formula	space group	case	theory	result
2H-barium nickelate	-	substitutional Cd on the Ni site, 1 in 6	DFT (r2SCAN)	lattice parameter a 5.674 angstrom; unit-cell edge length c 4.944 angstrom; average of the 6 shortest interatomic distances from the doping site 2.147 angstrom; change in cell volume per atom 4.338 %
hexagonal Cu$_3$Ge$_2$Sc$_3$Si	P$\bar{6}$2m, hexagonal	-	DFT (r2SCAN)	lattice parameter a 6.470 angstrom; unit-cell edge length c 3.932 angstrom; theoretical density 5.811 g/cm³; average distance from each atom to its closest neighbor 2.586 angstrom; shortest interatomic distance d$_{min}$ 2.487 angstrom
K2Mo2O7	P-1	F substituting for O (site 3 of 7), 1 in 28	hybrid DFT (HSE06)	lattice parameter a 6.996 angstrom; lattice parameter b 7.325 angstrom; unit-cell edge length c 7.654 angstrom; mean separation between the doped site and its nearest neighbour (NN) 2.012 angstrom; change in cell volume per atom 0.328 %
orthorhombic Co$_2$CrIr	Cmcm, orthorhombic	substitutional Cu on the Co site, 1 in 16	DFT-PBEsol	lattice parameter a 5.101 angstrom; lattice parameter b 8.790 angstrom; unit-cell edge length c 4.028 angstrom; average of the 12 shortest interatomic distances from the doping site 2.533 angstrom; change in cell volume per atom 0.484 %
monoclinic Al$_2$AsIn$_2$Sb$_3$	Pm, monoclinic	-	DFT (r2SCAN)	lattice parameter a 7.209 angstrom; lattice parameter b 4.389 angstrom; unit-cell edge length c 7.655 angstrom
tetragonal tantalum nitride	I4$_1$md, tetragonal	substitutional S on the N site, 1 in 18	DFT (r2SCAN)	lattice parameter a 2.924 angstrom; unit-cell edge length c 10.32 angstrom; average of the 6 shortest interatomic distances from the doping site 2.346 angstrom; change in cell volume per atom 2.387 %
CrMn2AuN	P2	-	DFT-PBEsol	lattice parameter a 3.888 angstrom; lattice parameter b 3.857 angstrom; unit-cell edge length c 3.908 angstrom
monoclinic Co$_4$IrRu$_2$Ti	C2/m, monoclinic	-	DFT-PBEsol	lattice parameter a 8.836 angstrom; lattice parameter b 5.139 angstrom; unit-cell edge length c 5.110 angstrom
scheelite-type YVO4	I41/a	Bi substituting for Y, 25% Bi	hybrid DFT (HSE06)	lattice parameter a 5.039 angstrom; unit-cell edge length c 11.31 angstrom; average of the 8 shortest interatomic distances from the doping site 2.429 angstrom; change in cell volume per atom 1.930 %
monoclinic MgS$_3$TeZn$_3$	Pm, monoclinic	-	DFT (r2SCAN)	lattice parameter a 6.546 angstrom; lattice parameter b 3.990 angstrom; unit-cell edge length c 6.893 angstrom; β angle of the conventional unit cell 90.04 °
tetragonal Nb$_4$O$_5$	P4$_2$/nmc, tetragonal	substitutional Bi on the Nb site, 1 in 16	DFT (r2SCAN)	lattice parameter a 6.712 angstrom; unit-cell edge length c 4.886 angstrom; average of the 5 shortest interatomic distances from the doping site 2.388 angstrom; change in cell volume per atom 3.101 %
orthorhombic ordered Sb$_2$Se$_{0.5}$Te$_{2.5}$	Imm2, orthorhombic	-	DFT (r2SCAN)	lattice parameter a 4.331 angstrom; lattice parameter b 6.280 angstrom; unit-cell edge length c 22.80 angstrom; theoretical density 6.450 g/cm³; average distance from each atom to its closest neighbor 3.014 angstrom; average distance from Sb to its 6 nearest neighbors 3.119 angstrom
tetragonal CdFrP	P4/nmm, tetragonal	-	hybrid DFT (HSE06)	lattice parameter a 4.552 angstrom; average distance from each atom to its closest neighbor 3.024 angstrom; shortest interatomic distance d$_{min}$ 2.734 angstrom
monoclinic Mo$_5$Nb$_6$Rh	C2/m, monoclinic	-	DFT (r2SCAN)	lattice parameter a 7.855 angstrom; lattice parameter b 13.64 angstrom; unit-cell edge length c 4.537 angstrom
cubic Ga$_2$In	Fd$\bar{3}$m, cubic	substitutional Sn on the Ga site, 1 in 16	DFT (r2SCAN)	lattice parameter a 8.074 angstrom; average of the 6 shortest interatomic distances from the doping site 3.119 angstrom; change in cell volume per atom 3.077 %
Ag2In2SeTe3	C2	I substituting for Te (site 1 of 2), 16.7% I	DFT (r2SCAN)	lattice parameter a 14.29 angstrom; lattice parameter b 6.488 angstrom; unit-cell edge length c 6.470 angstrom; average of the 4 shortest interatomic distances from the doping site 3.066 angstrom; change in cell volume per atom 3.388 %